Computed values

| formula | symmetry | case | method | remark | result |
|---|---|---|---|---|---|
| CuNb2 | No. 140 | cell parameters taken from Nb2Pt | DFT (LDA) | - | density of electronic states g(E) within roughly 0.2 eV on either side of the Fermi level 1.205 states/eV per atom |
| Rh5Ta | No. 65 | (010) biaxial strain, ε = +0.5% | DFT-PBEsol | - | density of electronic states g(E) within roughly 0.2 eV on either side of the Fermi level 0.808 states/eV per atom; elastic strain energy 0.993 meV per atom; half-trace of the in-plane stress tensor (compression negative) 2.219 GPa |
| Mo2VSe6 | No. 162 | - | DFT-HSE06 | - | density of electronic states g(E) within roughly 0.2 eV on either side of the Fermi level 0.231 states/eV per atom |
| WTe3 | No. 63 | under +1.8% shear between [001] and [100] | rVV10 | - | density of electronic states g(E) within roughly 0.2 eV on either side of the Fermi level 0.446 states/eV per atom; elastic strain energy 1.345 meV per atom; shear stress τ 0.889 GPa |
| HfNi2Ru4Zn | Amm2 | -2.25% biaxial strain in the (001) plane, other dimensions held | r2SCAN+rVV10 | - | density of electronic states g(E) within roughly 0.2 eV on either side of the Fermi level 0.838 states/eV per atom; elastic strain energy 24.44 meV per atom; half-trace of the in-plane stress tensor (compression negative) -13.63 GPa |
| ZrSeTe | No. 11 | at 2 gigapascals | DFT (LDA) | - | density of electronic states g(E) within roughly 0.2 eV on either side of the Fermi level 0.240 states/eV per atom |
| Mo5Ti3 | No. 229 | - | DFT-HSE06 | - | density of electronic states g(E) within roughly 0.2 eV on either side of the Fermi level 1.100 states/eV per atom |
| Ag3KF6 | No. 65 | - | r2SCAN+D3(BJ) | - | density of electronic states g(E) within roughly 0.2 eV on either side of the Fermi level 0.442 states/eV per atom |
| Zr2Si | I4/mcm | - | DFT-r2SCAN | - | density of electronic states g(E) within roughly 0.2 eV on either side of the Fermi level 0.441 states/eV per atom |
| Sn5MnV2Si | No. 5 | (001) biaxial strain, ε = +1.2% | DFT-PBEsol | doubtful | density of electronic states g(E) within roughly 0.2 eV on either side of the Fermi level 0.582 states/eV per atom; spin polarization ratio near the Fermi energy -31.94 %; highest spin moment of any atom 2.603 μ_B; elastic strain energy 2.207 meV per atom; half-trace of the in-plane stress tensor (compression negative) 1.554 GPa |
| americium dioxide (AmO2) | No. 225 | (001) biaxial strain, ε = +2.25% | DFT-PBEsol | doubtful | density of electronic states g(E) within roughly 0.2 eV on either side of the Fermi level 0.989 states/eV per atom; average Fermi velocity 1.837 10⁵ m/s; spin polarization ratio near the Fermi energy 100 % |
| β-CuPd | - | - | DFT-r2SCAN | - | density of electronic states g(E) within roughly 0.2 eV on either side of the Fermi level 0.801 states/eV per atom; average Fermi velocity 3.390 10⁵ m/s; VRH shear modulus G 48.62 GPa; Hill Young's modulus EH 133.3 GPa; elastic constant C11 193.9 GPa; elastic constant C12 162.0 GPa |